Q: What does rev-vdW-DF2 give for FeO₃P [C2/m, no. 12] (remark: not the ground state)?
A: The largest spin moment on one atom is 3.461 μB.

Task: estimate the PBE result for BaCaNb₂O₆ [P4/mmm, no. 123].
Answer: density 5.652 g/cm³, mean distance to the nearest neighbour 2.200 Å, lattice constant a 5.766 Å, lattice constant c 4.059 Å and mean distance from the Nb site to its 6 nearest neighbours 2.036 Å

Q: What does r2SCAN give for CoFeNi [I4mm, no. 107] (P = 16 GPa)?
A: The density of states at the Fermi level is 0.919 states/eV per atom, the mean Fermi velocity is 2.980 10⁵ m/s, the spin polarisation near the Fermi level is -72.55 % and the largest spin moment on one atom is 2.787 μB.

Task: estimate the PBE result for Na2MgSn [P63/mmc].
Answer: lowest optical phonon at the zone centre (negative if imaginary) 48.33 cm⁻¹

Q: What does PBEsol give for cubic disilver oxide?
A: The elastic constant C11 is 89.31 GPa, the elastic constant C12 is 87.13 GPa and the elastic constant C44 is -2.05 GPa.

Q: What does PBE give for MoSi₆W₂ [C222, no. 21] (uniaxial strain ∥ [001]: -1%)?
A: The volume is 14 Å³/atom.

Q: What does PBEsol give for ordered Ga₀.₇₅Al₀.₂₅As [P3m1, no. 156] (uniaxial strain ∥ [0001]: +2.4%) (remark: without LO-TO splitting)?
A: The highest zone-center phonon frequency is 352 cm-1.

Q: What does r2SCAN give for Hf₂KLaO₆ [Amm2, no. 38]?
A: The hole mass (harmonic mean over directions) is 1.377 m_e.

Q: What does r2SCAN give for Au₂Ni₃Sn₂ [Cm, no. 8] (uniaxial strain ∥ [010]: -0.8%)?
A: The density of states within about 0.2 eV of the Fermi level is 0.618 states/eV per atom.

Task: estimate the PBE result for GeO₆PbZn₂ [R3, no. 146].
Answer: shear modulus (Hill average) 63.13 GPa, Young's modulus (Hill average) 165.7 GPa, elastic constant C11 264.0 GPa, elastic constant C12 125.6 GPa and elastic constant C13 87.71 GPa

Q: What does GW (G0W0@PBE) give for aluminium trichloride [C2/m, no. 12] (biaxial ε∥ = -2.25%, (001) plane)?
A: The computed band gap is 7.8 eV.

Task: estimate the HSE06@PBE result for caesium auride [Pm-3m, no. 221].
Answer: computed smallest direct gap 1.569 eV